Relaxed structures from a DFT study of In on B's site at the As core of the 30° Shockley partial in BAs (F-43m)

They can include metastable forms and reference structures, such as a clean host or a free molecule. Learned potentials proposed many of the starting structures, and made any amorphous part.

The defect in the dipole's cell (As288B287In, charge -2), relaxed in r2SCAN:
576
Lattice="18.0959 -16.6167 0.8433 17.1672 16.6167 -0.6945 0 0 13.5337" pbc="T T T"
As 10.576 7.977 -0.265
B 24.266 8.648 -0.219
B 12.543 8.653 -0.168
B 14.583 3.104 -0.06
As 14.533 5.177 -0.115
As 20.404 5.181 -0.094
B 16.487 5.865 -0.093
B 22.342 5.88 -0.14
As 16.468 7.936 -0.104
As 22.326 7.943 -0.15
B 18.421 8.621 -0.1
As 12.554 10.729 -0.145
As 18.424 10.689 -0.074
B 14.526 11.403 -0.082
B 20.373 11.37 -0.095
As 18.516 2.415 -0.022
B 20.449 3.113 -0.049
As 20.39 13.434 -0.032
As 14.57 13.475 -0.012
B 16.54 14.167 0.016
As 10.872 -0.386 0.119
B 12.784 0.329 0.07
B 18.604 0.343 0.064
B 10.947 -2.461 0.225
B 22.658 -2.405 0.222
As 9.044 -3.215 0.343
As 24.713 -5.85 0.381
B 9.054 -5.261 0.373
As 26.688 -3.015 0.422
As 7.099 -5.92 0.489
B 26.686 -5.127 0.472
B 5.152 -2.506 0.653
B 28.707 -2.374 0.777
B 3.235 0.353 0.899
As 34.75 -0.355 0.989
B 32.841 0.351 1.026
As 3.548 2.434 1.031
As 5.032 -0.471 1.096
As 28.85 -0.295 1.158
B 5.554 3.186 1.162
As 5.587 5.239 1.208
B 29.116 3.183 1.296
As 29.144 5.23 1.321
B 7.596 5.872 1.33
B 25.257 5.916 1.438
As 25.246 7.965 1.443
B 9.575 8.671 1.393
As 9.65 2.374 1.501
As 27.183 2.522 1.485
As 11.574 5.178 1.497
As 23.327 5.197 1.538
As 13.523 7.948 1.541
As 21.439 2.423 1.643
B 11.611 3.095 1.565
B 23.363 3.131 1.58
As 17.475 5.175 1.609
B 13.537 5.869 1.559
B 19.421 5.866 1.598
As 19.401 7.932 1.587
B 15.486 8.631 1.584
B 21.347 8.622 1.556
As 15.495 10.706 1.611
As 21.348 10.683 1.577
B 17.456 11.391 1.629
As 7.972 -0.515 1.731
B 21.537 0.352 1.726
As 15.581 2.412 1.657
B 17.524 3.105 1.656
As 17.489 13.465 1.697
B 19.439 14.165 1.69
As 13.754 -0.358 1.785
As 19.607 -0.347 1.758
As 25.398 -0.293 1.751
B 9.832 0.303 1.775
B 15.684 0.34 1.758
As 15.789 -14.175 1.86
B 17.748 -13.476 1.855
As 17.801 -11.404 1.912
B 19.764 -10.712 1.934
B 15.871 -7.945 1.943
As 15.856 -5.877 1.927
B 17.802 -5.184 1.919
As 11.911 -3.135 1.925
As 17.757 -3.113 1.867
B 13.84 -2.431 1.869
B 19.701 -2.418 1.867
B 13.919 -10.699 1.957
As 13.925 -8.636 1.971
As 19.783 -8.637 1.953
B 21.747 -7.943 1.999
As 21.74 -5.867 1.975
B 11.95 -5.204 1.972
B 23.703 -5.169 2.037
As 23.67 -3.09 1.964
B 8.054 -2.522 2.05
B 25.621 -2.355 2.021
As 25.703 -8.65 2.146
B 10.029 -7.971 2.061
As 10.016 -5.917 2.058
As 27.682 -5.848 2.211
B 6.128 -5.26 2.218
B 27.166 0.57 2.172
As 6.136 -3.214 2.265
B 29.667 -5.189 2.379
As 29.705 -3.11 2.454
B 31.706 -2.44 2.532
As 2.294 -0.351 2.559
B 6.292 0.297 2.6
B 0.399 0.352 2.591
As 31.894 -0.355 2.705
B 30.02 0.347 2.78
As 6.539 2.383 2.82
As 30.081 2.449 2.928
B 28.173 5.925 3.029
B 8.575 3.028 3.103
B 26.211 3.288 3.135
As 8.581 5.139 3.065
As 26.212 5.291 3.126
As 10.557 7.953 3.121
B 10.558 5.855 3.154
B 22.348 5.875 3.242
As 22.328 7.937 3.233
B 12.531 8.639 3.219
B 24.275 8.625 3.168
As 12.544 10.724 3.242
As 12.623 2.399 3.3
As 24.329 2.46 3.275
B 14.576 3.102 3.325
B 20.455 3.109 3.333
As 14.53 5.175 3.27
As 20.408 5.178 3.288
B 16.486 5.865 3.291
As 16.469 7.938 3.279
B 18.424 8.626 3.283
As 18.431 10.698 3.308
B 14.519 11.399 3.306
B 20.384 11.389 3.287
As 20.413 13.464 3.346
B 18.618 0.343 3.44
B 24.364 0.37 3.388
As 18.52 2.414 3.358
As 14.558 13.474 3.38
B 16.527 14.167 3.408
As 18.692 -14.175 3.541
B 16.765 -2.422 3.543
As 10.799 -0.377 3.502
As 16.683 -0.35 3.458
As 22.482 -0.335 3.455
B 12.739 0.326 3.457
B 14.848 -13.466 3.578
B 20.678 -13.474 3.569
As 14.884 -11.398 3.628
As 20.734 -11.399 3.632
B 16.835 -10.708 3.613
As 16.848 -8.637 3.631
B 18.802 -7.946 3.639
As 18.789 -5.875 3.621
B 14.873 -5.188 3.615
B 20.743 -5.182 3.646
As 14.828 -3.119 3.565
As 20.699 -3.111 3.585
B 10.917 -2.45 3.612
B 22.645 -2.405 3.609
B 22.706 -10.688 3.714
As 11.008 -8.645 3.732
As 22.731 -8.619 3.719
B 12.95 -7.947 3.671
As 12.932 -5.885 3.655
As 9 -3.168 3.748
B 24.711 -7.943 3.804
As 24.716 -5.849 3.766
B 9.039 -5.233 3.769
As 26.702 -3.029 3.8
As 7.101 -5.938 3.878
B 26.691 -5.133 3.854
B 5.198 -2.47 4.004
B 27.225 0.566 3.995
B 28.733 -2.39 4.139
As 5.297 -0.381 4.218
B 3.37 0.339 4.224
As 34.71 -0.354 4.412
As 28.978 -0.318 4.419
As 3.552 2.427 4.407
B 32.799 0.351 4.451
B 5.555 3.113 4.494
B 29.135 3.19 4.642
As 5.597 5.194 4.559
As 27.214 2.514 4.714
As 29.151 5.232 4.687
B 7.586 5.855 4.711
As 25.248 7.957 4.846
B 9.568 8.663 4.778
As 9.623 2.345 4.882
B 11.594 3.078 4.946
As 11.563 5.161 4.881
As 23.325 5.196 4.929
B 13.529 5.861 4.941
B 25.257 5.912 4.851
As 13.519 7.94 4.924
B 21.347 8.621 4.937
As 25.524 -0.278 5.011
As 15.582 2.411 5.036
As 21.436 2.423 5.034
B 17.526 3.104 5.037
B 23.359 3.131 4.971
As 17.476 5.175 4.99
B 19.422 5.865 4.979
As 19.401 7.932 4.969
B 15.485 8.627 4.966
As 15.497 10.702 4.992
As 21.346 10.684 4.959
B 17.46 11.391 5.01
B 15.688 0.339 5.13
B 21.521 0.351 5.131
As 17.499 13.465 5.075
B 19.457 14.162 5.066
B 17.741 -13.471 5.248
As 17.758 -3.114 5.248
B 13.84 -2.433 5.247
As 13.757 -0.36 5.151
As 19.601 -0.347 5.154
B 9.784 0.289 5.186
As 15.779 -14.174 5.254
As 17.796 -11.4 5.3
B 13.922 -10.697 5.334
B 19.76 -10.708 5.322
As 13.928 -8.636 5.349
As 19.782 -8.632 5.34
B 15.873 -7.944 5.324
As 15.857 -5.878 5.307
B 17.802 -5.185 5.301
As 11.909 -3.137 5.299
As 23.682 -3.078 5.343
B 19.699 -2.418 5.251
B 10.032 -7.98 5.441
B 21.745 -7.933 5.389
As 10.02 -5.929 5.432
As 21.742 -5.858 5.362
B 11.951 -5.207 5.351
B 23.709 -5.161 5.419
B 25.646 -2.342 5.385
As 25.698 -8.661 5.529
B 8.049 -2.535 5.5
As 27.675 -5.852 5.597
B 6.122 -5.257 5.595
As 6.13 -3.205 5.643
B 29.657 -5.187 5.768
As 29.688 -3.103 5.849
B 31.681 -2.434 5.924
As 8.066 -0.546 5.931
As 2.388 -0.358 5.897
B 0.472 0.348 5.941
B 6.247 0.321 5.891
As 31.78 -0.341 6.121
B 29.839 0.383 6.204
As 6.531 2.382 6.19
As 30.028 2.464 6.319
As 8.577 5.13 6.449
B 28.184 5.897 6.406
B 8.571 3.019 6.484
B 26.272 3.114 6.508
As 26.248 5.195 6.503
B 10.555 5.849 6.537
As 10.556 7.947 6.502
B 24.267 8.631 6.546
B 22.342 5.875 6.625
As 22.325 7.935 6.615
B 12.53 8.634 6.599
As 12.545 10.718 6.621
B 24.513 0.382 6.737
As 12.631 2.394 6.678
As 18.518 2.414 6.74
As 24.351 2.441 6.651
B 14.581 3.102 6.704
B 20.45 3.111 6.716
As 14.531 5.174 6.651
As 20.404 5.178 6.671
B 16.487 5.865 6.673
As 16.468 7.936 6.662
B 18.423 8.624 6.666
As 18.429 10.696 6.691
B 14.52 11.396 6.684
B 20.381 11.383 6.671
As 20.408 13.457 6.73
As 16.69 -0.352 6.832
As 22.562 -0.335 6.817
B 12.792 0.322 6.837
B 18.611 0.342 6.82
As 14.564 13.471 6.753
B 16.534 14.166 6.78
As 18.707 -14.177 6.919
B 20.684 -13.48 6.949
As 14.834 -3.124 6.941
B 16.769 -2.424 6.923
As 10.869 -0.385 6.885
B 14.822 -13.47 6.967
As 14.873 -11.399 7.014
As 20.738 -11.406 7.012
B 16.827 -10.707 6.998
As 16.844 -8.636 7.015
B 18.799 -7.944 7.023
As 12.937 -5.896 7.032
As 18.79 -5.871 7.004
B 14.876 -5.193 6.995
B 20.743 -5.174 7.029
As 20.704 -3.103 6.967
B 10.935 -2.469 6.999
B 22.657 -2.404 6.989
B 22.715 -10.722 7.08
As 11.012 -8.671 7.107
As 22.735 -8.637 7.094
B 12.951 -7.959 7.051
As 24.712 -5.851 7.149
As 9.037 -3.257 7.129
B 24.71 -7.949 7.185
B 9.059 -5.293 7.154
B 26.683 -5.129 7.24
As 26.687 -3.016 7.19
As 7.101 -5.945 7.253
B 5.191 -2.479 7.373
B 28.704 -2.374 7.545
As 5.26 -0.376 7.524
B 3.351 0.337 7.616
As 34.74 -0.355 7.748
B 32.832 0.353 7.79
As 3.551 2.425 7.793
As 28.845 -0.295 7.928
B 5.558 3.104 7.879
As 5.598 5.187 7.942
B 29.115 3.183 8.063
As 29.143 5.23 8.086
B 7.586 5.851 8.094
B 25.257 5.908 8.205
As 25.249 7.952 8.207
B 9.569 8.662 8.159
As 9.645 2.344 8.264
As 27.182 2.521 8.253
B 11.611 3.079 8.326
B 23.363 3.128 8.347
As 11.568 5.162 8.262
As 23.326 5.193 8.304
B 13.533 5.863 8.323
As 13.519 7.942 8.307
B 15.484 8.628 8.349
B 21.346 8.614 8.32
As 21.343 10.671 8.34
As 15.591 2.412 8.417
As 21.439 2.422 8.409
B 17.53 3.106 8.419
As 17.478 5.175 8.373
B 19.422 5.864 8.363
As 19.4 7.929 8.352
As 15.494 10.703 8.376
B 17.455 11.389 8.393
B 19.443 14.158 8.447
As 13.817 -0.362 8.519
As 19.607 -0.347 8.522
As 25.397 -0.293 8.519
B 15.724 0.339 8.506
B 21.536 0.351 8.492
As 17.49 13.464 8.456
As 15.787 -14.173 8.627
B 17.747 -13.473 8.623
As 17.759 -3.113 8.631
B 13.862 -2.437 8.626
B 19.701 -2.417 8.633
B 9.9 0.291 8.58
As 17.798 -11.402 8.679
B 13.918 -10.699 8.724
B 19.762 -10.712 8.702
As 13.925 -8.638 8.736
As 19.782 -8.636 8.721
B 15.871 -7.945 8.71
As 15.857 -5.877 8.692
As 21.738 -5.864 8.741
B 11.964 -5.224 8.731
B 17.802 -5.183 8.685
As 11.937 -3.154 8.676
As 23.668 -3.089 8.731
B 10.044 -8.013 8.815
B 21.744 -7.939 8.763
As 10.043 -5.981 8.804
B 23.702 -5.168 8.803
B 25.619 -2.355 8.789
As 25.698 -8.663 8.911
B 8.077 -2.639 8.854
B 27.164 0.57 8.943
As 27.679 -5.854 8.976
B 6.125 -5.283 8.966
As 6.128 -3.244 9.003
As 8.109 -0.61 9.033
B 29.664 -5.193 9.145
As 29.703 -3.113 9.22
B 6.261 0.285 9.199
B 31.705 -2.441 9.298
As 2.337 -0.359 9.273
B 0.429 0.348 9.314
As 31.892 -0.355 9.47
B 30.019 0.348 9.548
As 6.549 2.362 9.574
As 30.08 2.451 9.696
As 8.583 5.131 9.83
B 28.175 5.918 9.799
B 8.588 3.016 9.867
B 26.21 3.287 9.905
As 26.212 5.29 9.896
B 10.561 5.852 9.918
As 10.558 7.951 9.885
B 24.272 8.616 9.933
As 24.328 2.459 10.044
As 14.538 5.179 10.033
B 22.347 5.872 10.009
As 16.469 7.935 10.044
As 22.326 7.932 9.999
B 12.532 8.638 9.984
B 18.421 8.62 10.048
As 12.545 10.723 10.007
As 12.652 2.404 10.058
As 18.521 2.414 10.125
B 14.594 3.109 10.087
B 20.455 3.108 10.1
As 20.408 5.176 10.054
B 16.49 5.866 10.056
As 18.424 10.687 10.073
B 14.52 11.399 10.072
B 20.371 11.367 10.05
As 20.395 13.428 10.101
As 14.562 13.474 10.145
As 11.009 -0.38 10.232
As 16.695 -0.351 10.225
As 22.479 -0.335 10.224
B 12.879 0.335 10.186
B 18.624 0.344 10.209
B 24.361 0.37 10.157
B 16.534 14.165 10.17
As 18.701 -14.179 10.303
B 14.847 -13.465 10.346
B 20.687 -13.484 10.337
As 14.838 -3.121 10.33
B 16.772 -2.423 10.31
As 14.883 -11.397 10.397
As 20.737 -11.406 10.394
B 16.834 -10.707 10.381
As 16.846 -8.636 10.399
B 12.953 -7.953 10.439
B 18.8 -7.945 10.406
As 12.94 -5.892 10.422
As 18.788 -5.874 10.389
B 14.877 -5.19 10.382
B 20.741 -5.181 10.412
As 20.697 -3.11 10.353
B 10.969 -2.481 10.365
B 22.643 -2.404 10.376
B 22.709 -10.704 10.452
As 11.013 -8.657 10.502
As 22.733 -8.628 10.469
As 24.715 -5.85 10.529
B 9.08 -5.355 10.509
As 9.083 -3.345 10.475
B 24.71 -7.945 10.565
As 7.104 -5.95 10.637
B 26.69 -5.133 10.619
As 26.702 -3.029 10.566
B 5.166 -2.534 10.706
As 5.192 -0.477 10.778
B 27.225 0.566 10.766
B 28.733 -2.39 10.905
B 3.338 0.324 10.956
As 34.735 -0.357 11.158
As 28.98 -0.318 11.186
B 32.817 0.349 11.206
As 3.568 2.415 11.177
B 5.572 3.138 11.253
As 5.597 5.214 11.304
B 29.135 3.191 11.413
As 27.214 2.514 11.483
As 29.15 5.235 11.461
B 7.598 5.868 11.472
B 9.574 8.671 11.543
As 8.356 -0.694 11.56
As 9.667 2.356 11.647
As 11.579 5.176 11.644
B 25.255 5.915 11.62
As 25.247 7.96 11.617
B 11.623 3.095 11.707
B 23.357 3.131 11.739
As 23.324 5.197 11.698
B 13.541 5.869 11.705
B 19.424 5.867 11.746
As 13.525 7.947 11.69
As 19.402 7.934 11.736
B 15.488 8.629 11.732
B 21.35 8.624 11.704
As 21.349 10.688 11.723
As 25.523 -0.278 11.778
As 15.588 2.413 11.805
As 21.434 2.423 11.803
B 17.529 3.106 11.805
As 17.478 5.176 11.757
As 15.498 10.703 11.759
B 17.459 11.388 11.777
As 17.499 13.462 11.84
B 19.459 14.149 11.83
As 13.79 -0.359 11.928
As 19.596 -0.347 11.927
B 10.04 0.292 11.882
B 15.708 0.341 11.907
B 21.518 0.351 11.902
As 15.784 -14.175 12.018
B 17.746 -13.477 12.012
As 17.756 -3.113 12.019
B 13.857 -2.434 12.015
B 19.698 -2.419 12.021
As 17.799 -11.404 12.065
B 13.922 -10.696 12.104
B 19.764 -10.712 12.086
As 13.927 -8.635 12.121
As 19.783 -8.635 12.104
B 15.872 -7.944 12.094
B 21.748 -7.941 12.148
As 15.856 -5.876 12.078
As 21.743 -5.863 12.125
B 11.959 -5.216 12.121
B 17.801 -5.184 12.07
As 11.931 -3.146 12.07
As 23.682 -3.079 12.11
B 8.135 -2.627 12.149
B 10.038 -7.995 12.218
As 10.033 -5.955 12.209
B 23.709 -5.163 12.184
B 25.646 -2.342 12.152
As 25.702 -8.652 12.29
As 27.678 -5.847 12.361
B 6.129 -5.236 12.359
As 6.141 -3.171 12.387
B 29.661 -5.184 12.534
As 29.692 -3.1 12.615
B 31.687 -2.433 12.689
As 2.388 -0.371 12.66
B 0.477 0.342 12.701
As 31.795 -0.342 12.883
In 6.543 0.27 12.858
B 29.849 0.383 12.968
As 6.62 2.711 13.025
As 30.031 2.464 13.086
As 8.636 5.203 13.214
B 28.181 5.904 13.183
B 8.657 3.132 13.258
B 26.271 3.117 13.276
As 26.247 5.199 13.273
B 10.591 5.898 13.303
As 12.633 2.403 13.449
As 24.351 2.442 13.419
B 24.513 0.382 13.505
As 16.679 -0.351 13.617
As 22.561 -0.335 13.585
As 18.712 -14.182 13.684
B 14.825 -13.472 13.732
B 20.687 -13.485 13.714
As 14.829 -3.12 13.719
As 20.704 -3.105 13.734
B 16.765 -2.423 13.697
As 14.875 -11.4 13.781
As 20.741 -11.408 13.776
B 16.83 -10.71 13.764
B 22.716 -10.718 13.846
As 16.846 -8.637 13.782
B 12.949 -7.955 13.824
B 18.801 -7.945 13.79
As 12.933 -5.89 13.81
As 18.79 -5.872 13.772
B 14.872 -5.19 13.768
B 20.745 -5.178 13.795
As 11.008 -8.661 13.891
As 22.737 -8.634 13.857
B 24.712 -7.947 13.95
